Simulation summary

Compound  Method  Remark  Result
Re on Mo's site beside O on S's site in free-standing monolayer 2H-MoS2  r2SCAN+rVV10  a lower bound, as the guest's own compounds aren't counted; not checked against measurements  ΔEf(D⁰) for Mo-rich growth, with hcp Re and O2 gas as the Re and O reservoirs -0.67 eV; ΔEf(D⁰) for S-rich growth, with hcp Re and O2 gas as the Re and O reservoirs -2.06 eV
Nb substituting for Zr in free-standing monolayer 1T-ZrS2  HSE  a lower bound, as the guest's own compounds aren't counted; not checked against measurements  formation energy at q = 0 under zirconium-rich conditions with body-centered cubic niobium as the Nb source 2.34 eV; formation energy at q = 0 under sulfur-rich conditions with body-centered cubic niobium as the Nb source -2.95 eV
B_i (intralayer) in free-standing monolayer 2H-MoTe2  rev-vdW-DF2  not checked against measurements  E_f^0 referenced to α-boron 1.41 eV
Sb_W in free-standing monolayer 2H-WS2  r2SCAN+rVV10  a lower bound, as the guest's own compounds aren't counted; not checked against measurements  formation energy of the neutral defect (W-rich, Sb from solid Sb) 5.90 eV; formation energy of the neutral defect (S-rich, Sb from solid Sb) 3.35 eV
SH substituting for N in freestanding monolayer h-BN  HSE  a lower bound, as the guest's own compounds aren't counted; not checked against measurements  formation energy when neutral (B-rich, with S from α-S and H from H2 gas) 0.62 eV; formation energy when neutral (N-rich, with S from α-S and H from H2 gas) 3.28 eV
interstitial Ni inside the layer in free-standing monolayer 1T-PtSe2  rev-vdW-DF2  not checked against measurements  formation energy for charge state q = 0, with μ_Ni from face-centered cubic Ni 2.23 eV
Y_Mo in free-standing monolayer 2H-MoSe2  r2SCAN+rVV10  not checked against measurements  E_form (neutral, hcp Y and bcc Mo references) 0.11 eV
Al_W in free-standing monolayer 2H-WSe2  HSE  not checked against measurements  neutral-state formation energy (reference phases: FCC Al, BCC W) 2.59 eV
substrate-free 1L-GaS with one adsorbed Cl atom  rev-vdW-DF2  not checked against measurements  E^f[D^0] with Cl2(g) as the reservoir 0.15 eV
a vacancy of S beside a vacancy of S across the layer in free-standing monolayer 1T-HfS2  rev-vdW-DF2  depends on the cell's size; not checked against measurements  E_f^0 referenced to α-sulfur 7.15 eV; formation energy of the neutral defect under Hf-rich conditions 2.44 eV; formation energy of the neutral defect under S-rich conditions 7.15 eV